Simulation summary

Crystal & Case & Theory & Remark & Result \\
\hline
β-Si$_{3}$N$_{4}$(0001) (NH$_{2}$: 6.0 nm⁻², NH: 6.0 nm⁻²) & band of the twist of NH2 bonded to Ru and Si (mixed with the rock of CH3 bonded to C; 2 modes per cell) at the reacting site after the step Ru(dmbd)(CO)3 → Ru(dmbd)(CO)2* + CO (dmbd = 2,3-dimethylbutadiene), supercell cross-section 1.5 nm² & rev-vdW-DF2 & such values missed their lab check in r2SCAN+rVV10; the product may have lower forms & intensity-weighted band center in the harmonic approximation 993 1/cm \\
amorphous phase of In-Ga-Zn-O with 3:2:1 cation stoichiometry & Ga atom (bonded to 4 O; 3.31 Å from the defect) at an O vacancy holding one H (charge -1; as H on metal; the missing O was bonded to 2 In, 1 Ga and 1 Zn; nearest metals Ga at 1.9 Å, Zn at 2.1 Å, In at 2.2 Å, In at 2.4 Å and In at 3.6 Å) & r2SCAN meta-GGA & such values missed their lab check; a learned potential made the glass; it may ionize in a larger cell; metals trap two of the electrons, and in HSE06 such forms are almost never as stable as charge +1 & C_Q(⁷¹Ga) 16.0 MHz; EFG asymmetry parameter η 0.31 \\
GaN & Pb substituting for Ga, charge state -1, free-carrier scattering neglected, defect concentration 1 × 10²⁰ cm⁻³, directionally averaged & r²SCAN + T-matrix and Boltzmann transport & this method missed its lab check on dopants that give free carriers; the defect's scattering is probably a little low & κ$_{lat}$ at room temperature with the defect modeled as a pure force-constant perturbation 103 W/m·K \\
near-interface Ga dangling bond backed by three N, Al$_{2}$SiO$_{5}$ on GaN(0001) & 0.9 Å into the GaN from interface 1, the Ga face, (0001), of GaN against Al2SiO5, total charge 0, reaction: Ga-H → bare Ga + H on a nearby anion & HSE06 + transition-state theory with a kT/h prefactor & one path at one site in one model; not checked against measurements & log10 of the forward rate constant (s⁻¹) from the ZPE-corrected barrier at 125 °C -12.7; log10 of the forward rate constant (s⁻¹) from the ZPE-corrected barrier at 400 °C -2.0 \\